| formula | space group | functional | result |
|---|---|---|---|
| NbFe3B2 | Cmmm | DFT-r2SCAN | magnetic polarization J 0.40 T; spin polarization P at the Fermi energy -33 % |
| monoclinic Sr8Sn2Si | C2/m | DFT-r2SCAN | magnetic polarization J 0.10 T; spin polarization P at the Fermi energy 71 % |
| tetragonal Mn3Al | I4/mmm | DFT-r2SCAN | magnetic polarization J 0.44 T; spin polarization P at the Fermi energy -79 % |
| monoclinic FeC6O4Cl2·3H2O | C2/c | r²SCAN+U+rVV10 | magnetic polarization J 0.20 T |
| NbNi4Pd | F-43m | DFT-r2SCAN | magnetic polarization J 0.14 T; spin polarization P at the Fermi energy -16 % |
| Rb2LaOsO6 | Fm-3m | DFT-r2SCAN | magnetic polarization J 0.069 T; spin polarization P at the Fermi energy 75 % |
| hexagonal YNb4S8 | P63/mmc | DFT-r2SCAN | magnetic polarization J 0.021 T; spin polarization P at the Fermi energy -22 % |
| TlUH2F8 | P-1 | r²SCAN+rVV10 | magnetic polarization J 0.066 T |
| orthorhombic TiCuAl | Imma | DFT-r2SCAN | magnetic polarization J 0.35 T; spin polarization P at the Fermi energy 15 % |
| orthorhombic CeRhGe | Pnma | DFT-r2SCAN | magnetic polarization J 0.19 T; spin polarization P at the Fermi energy 62 % |
| KTl2PuBr6 | P21/c | r²SCAN+U | magnetic polarization J 0.16 T |
| tetragonal CaMnIrSi2 | I-4m2 | DFT-r2SCAN | magnetic polarization J 0.38 T; spin polarization P at the Fermi energy 7 % |
| UNH | R-3m | DFT-r2SCAN | magnetic polarization J 0.59 T; spin polarization P at the Fermi energy 100 % |
| tetragonal CoNiPt6 | P4/mmm | DFT-r2SCAN | magnetic polarization J 0.47 T; spin polarization P at the Fermi energy -24 % |
| Mn3Bi2Se2 | C2/m | DFT-r2SCAN | magnetic polarization J 0.78 T; spin polarization P at the Fermi energy 75 % |
| KSrUBr6 | P-31c | r²SCAN+U | magnetic polarization J 0.097 T |
| V3Cl8 | C2/m | r²SCAN+U+rVV10 | magnetic polarization J 0.33 T |
| EuNpO4 | C2/c | DFT-r2SCAN | magnetic polarization J 1.15 T |
| trigonal AgMnAtO6 | P312 | DFT-r2SCAN | magnetic polarization J 0.30 T; spin polarization P at the Fermi energy -16 % |
| cubic Ba2AmIrO6 | Fm-3m | DFT-r2SCAN | magnetic polarization J 0.31 T; spin polarization P at the Fermi energy 100 % |
| orthorhombic LaYInSn | Amm2 | DFT-r2SCAN | magnetic polarization J 0.056 T; spin polarization P at the Fermi energy -1 % |
| orthorhombic RhPd6Pt5 | Immm | DFT-r2SCAN | magnetic polarization J 0.35 T; spin polarization P at the Fermi energy -28 % |
| orthorhombic Ba3Sr4Ca | Immm | DFT-r2SCAN | magnetic polarization J 0.007 T; spin polarization P at the Fermi energy 14 % |
| monoclinic La3IrGa | C2/m | DFT-r2SCAN | magnetic polarization J 0.002 T; spin polarization P at the Fermi energy -2 % |
| hexagonal Sc6Sn2Si | P-62m | DFT-r2SCAN | magnetic polarization J 0.33 T; spin polarization P at the Fermi energy 35 % |
| tetragonal ScHfCo2 | P4/mmm | DFT-r2SCAN | magnetic polarization J 0.21 T; spin polarization P at the Fermi energy 62 % |
| cubic Ba4Bi3CuO12 | Im-3m | DFT-r2SCAN | magnetic polarization J 0.019 T; spin polarization P at the Fermi energy -73 % |
| Np2I8Br | P1 | r²SCAN+rVV10 | magnetic polarization J 0.026 T |
| rhombohedral Na4PaPu3S8 | R-3m | DFT-r2SCAN | magnetic polarization J 0.52 T; spin polarization P at the Fermi energy 100 % |
| CuGaRhO4 | P4122 | DFT-r2SCAN | magnetic polarization J 0.16 T; spin polarization P at the Fermi energy -100 % |
| monoclinic Sr3CaNi2 | C2/m | r²SCAN+rVV10 | magnetic polarization J 0.011 T; spin polarization P at the Fermi energy -7 % |
| tetragonal Y5PtCu2 | I4/mcm | DFT-r2SCAN | magnetic polarization J 0.099 T; spin polarization P at the Fermi energy 18 % |